DFT results

Compound; Space group; System; Functional; Remark; Result
cristobalite-like GeSe2; I-42d; hydrogen-for-selenium substitution; HSE06; "a charge may not be stable; the host's gap may be too narrow; this method missed its lab check"; "trap level Et − Ev (0/+) 0.96 eV; trap depth Ec − Et (0/+) 1.51 eV; trap level Et − Ev (-/0) 1.00 eV; trap depth Ec − Et (-/0) 1.47 eV"
an extra Zn atom in organosilicate glass (SiCOH) with CH2 as a quarter of its bridges; -; mean over cells' lowest sites; PBEsol on r2SCAN geometries; "not checked against measurements; the glass is a bond-switching model"; trap level Et − Ev (0/2+) 1.19 eV
monoclinic ZrO2; P21/c; arsenic-for-oxygen substitution, substitutional on Wyckoff letter e (multiplicity 4), CN(Zr) = 3, CN(O) = 1, overall mean neighbour distance 2.21 Å; G₀W₀@r2SCAN + r2SCAN relaxation energies; "the host's gap may be too narrow; not converged with the cell's size; not checked against measurements"; "trap level Et − Ev (+/3+) 2.75 eV; trap level Et − Ev (-/+) 3.53 eV"
beta-Ga2O3; -; silver-for-gallium substitution, 6-fold O-coordinated Ga site, mean distance 2.00 Å, total magnetic moment 2 μB for q = 0 and 1 μB for q = -1; DD-r2SCAN; -; "trap level Et − Ev (-/0) 2.89 eV; trap depth Ec − Et (-/0) 2.65 eV"
C_Se in free-standing monolayer Janus 2H-WSSe; -; -; dielectric-dependent range-separated hybrid r2SCAN; such values missed their lab check; "trap level Et − Ev (-/0) 1.59 eV; trap depth Ec − Et (-/0) 1.18 eV; absolute (0/-1) transition level (vacuum level = 0) -4.53 eV; trap level Et − Ev (2-/-) 2.94 eV; trap depth Ec − Et (2-/-) -0.18 eV; absolute (-1/-2) transition level (vacuum level = 0) -3.17 eV"
beta-Si3N4; -; iridium-for-silicon substitution, total magnetic moment 1 μB for q = 0 and 2 μB for q = -1; r²SCAN; "the spin is unsure; this method missed its lab check"; "trap level Et − Ev (-/0) 2.26 eV; trap depth Ec − Et (-/0) 2.73 eV"
diamond cubic Si; Fd-3m; technetium in an interstitial position, total magnetic moment 1 μB for q = 0 and 2 μB for q = -1; r²SCAN; this method missed its lab check; "trap level Et − Ev (-/0) 0.65 eV; trap depth Ec − Et (-/0) 0.12 eV"
zinc-blende SiC; -; tungsten in an interstitial position; DD-RSH-CAM; "a lower state may be missing; spin-orbit coupling matters here, and is left out; less sure for a partly filled d or f shell; this method missed its lab check"; "trap level Et − Ev (0/+) 1.94 eV; trap depth Ec − Et (0/+) 0.50 eV"